First-principles data

silver copper aluminum telluride (AgCu2AlTe4) [I-42m, no. 121] by MACE-MPA-0 (machine-learned potential) -> volume per atom 28.6 A^3/atom
Re-Pt compound RePt5 [P-62m, no. 189] by PET-OMAD-S (machine-learned potential) -> bulk elastic modulus 285 GPa
zirconium nickel silicide (Zr2NiSi) [Amm2, no. 38] by vdW-DF2 -> DOS within ~0.4 eV of EF 1.060 states/eV per atom
GaSeTe [P1, no. 1] by PBEsol -> orientationally averaged effective hole mass (harmonic average) 0.232 mₑ, GH 20.32 GPa, VRH Young's modulus 51.16 GPa, Voigt-Reuss-Hill Poisson ratio ν_VRH 0.259, polycrystalline P-wave velocity 3.280 km/s
Co-Au compound Co5Au [Cmmm, no. 65] by PBEsol -> net magnetic moment μ 1.36 Bohr magnetons per atom
titanium chromium aluminum carbide (Ti2Cr2AlC3) [P6_3/mmc, no. 194] by MACE-MPA-0 (machine-learned potential) -> GH 150.0 GPa, VRH Young's modulus 366.3 GPa, stiffness matrix element C11 450.7 GPa, stiffness matrix element C12 114.0 GPa, stiffness matrix element C13 138.5 GPa, stiffness matrix element C33 309.4 GPa
V-Mn-Ir compound V4MnIr5 [P4/mmm, no. 123] by PBEsol -> volume per atom 13.3 A^3/atom
zinc cadmium telluride (ZnCdTe2) [P-4m2, no. 115] by PBEsol -> orientationally averaged effective hole mass (harmonic average) 0.161 mₑ
Ge7Sn [P-43m, no. 215] by PBEsol -> bulk elastic modulus 63 GPa
potassium oxide (KO) [Cmce, no. 64], uniaxially strained by +1.5% along [100] by r²SCAN -> electron band mass 1.01 mₑ
Sr3Ga3Si2SbO14 [P321, no. 150] by r²SCAN (remark: doubtful) -> orientationally averaged effective hole mass (harmonic average) 5.170 mₑ
La6PAs5 [C2/m, no. 12], applied [001]–[010] shear of +3% by HSE06 -> DOS within ~0.4 eV of EF 0.058 states/eV per atom